hybrid DFT (HSE06) predicts that As substituting for Ge in WGe2 (I4/mmm) (1 in 18) has a substitution energy of 0.34 eV. DFT (r2SCAN) predicts that zinc-site gallium (site 1 of 2) in Zn2Sr2As3 (C2/m) (1 in 12) has a substitution energy of 0.64 eV. optB88-vdW predicts that manganese-site tungsten in orthorhombic Al6Mn (1 in 4) (remark: doubtful: it includes the strain energy of another functional's geometry) has a substitution energy of 0.91 eV. PET-OMat-S (machine-learned potential) gives silicon-site boron (site 6 of 6) in Si2CGe (Pmm2) (1 in 24) a substitution energy of -0.73 eV. DFT (r2SCAN) gives antimony-site tin (site 4 of 4) in Ga4HgSb4Se (Cm) (1 in 12) a substitution energy of 0.78 eV. hybrid DFT (HSE06) predicts that gallium-site aluminum in GaRu4Ti5 (P4/mmm) (1 in 4) has a substitution energy of 0.12 eV. DFT (r2SCAN) predicts that platinum-site iridium (next to 6 Al, 2 Ni and 4 Pt) in Al2NiPt3 (C2/m) (1 in 18) has a substitution energy of 0.47 eV. DFT (r2SCAN) predicts that Al substituting for Ga in Mo2Ga2C (P63/mmc) (1 in 16) has a substitution energy of 0.01 eV. OFR2 gives molybdenum-site vanadium in Ni5Mo (P-62m) (1 in 6) (remark: doubtful: it includes the strain energy of another functional's geometry) a substitution energy of -0.59 eV. DFT (r2SCAN) predicts that indium-site lead in InPt3 (C2/m) (1 in 8) has a substitution energy of 1.51 eV. SevenNet-l3i5 (machine-learned potential) gives Ru substituting for Ir (6-fold site) in Ir3Ni5Si8 (Cm) (1 in 6) a substitution energy of 0.12 eV. PET-OMAD-S (machine-learned potential) gives Pb substituting for In (site 2 of 3) in Ba2Pd3AgIn4 (C222) (1 in 12) a substitution energy of 0.25 eV. PET-OMat-S (machine-learned potential) gives chlorine-site iodine in ordered AgCl0.5Br0.5 (I-42d) (1 in 8) a substitution energy of 0.46 eV. MACE-MPA-0 (machine-learned potential) predicts that C substituting for N (next to 4 Hf and 2 Zr) in Hf2ZrTiN4 (P4/mmm) (1 in 16) has a substitution energy of 1.26 eV. SOGGA11 gives sulfur-site selenium (5-fold site) in TiIn3Y3S8 (R-3m) (1 in 16) a substitution energy of 0.10 eV. r2SCAN+SOC predicts that Zn substituting for Ga (5-fold site) in ScPdGa4 (P21/m) (1 in 16) (remark: doubtful: it includes the strain energy of another functional's geometry) has a substitution energy of 0.09 eV. r2SCAN+rVV10 gives mercury-site iron in hexagonal mercury monoxide (1 in 12) (remark: doubtful) a substitution energy of -1.45 eV. r2SCAN+D3(BJ) predicts that Ca substituting for Na in NaLaOsH6 (F-43m) (1 in 8) (remark: doubtful) has a substitution energy of -0.11 eV. DFT-PBEsol predicts that mercury-site indium in ordered Cd0.75Hg0.25S0.5Se0.5 (R3m) (1 in 4) (remark: doubtful) has a substitution energy of -0.38 eV. PET-OMat-S (machine-learned potential) predicts that nitrogen-site carbon (site 2 of 5) in Ga3In3N5As (P3m1) (1 in 20) has a substitution energy of 2.17 eV. hybrid DFT (HSE06) gives germanium-site phosphorus (site 1 of 5) in Sn3Si3CGe5 (Cm) (1 in 15) a substitution energy of 0.06 eV. MACE-MPA-0 (machine-learned potential) predicts that carbon-site silicon (site 1 of 2) in Ti2CN (P-1) (1 in 6) has a substitution energy of 3.65 eV. DFT (r2SCAN) predicts that cadmium-site magnesium (next to 1 Se and 3 Te) in ordered CdSe0.5Te0.5 (P3m1) (1 in 16) has a substitution energy of -1.12 eV. MACE-MPA-0 (machine-learned potential) predicts that phosphorus-site boron in IrZrP (Pnma) (1 in 8) has a substitution energy of 1.09 eV.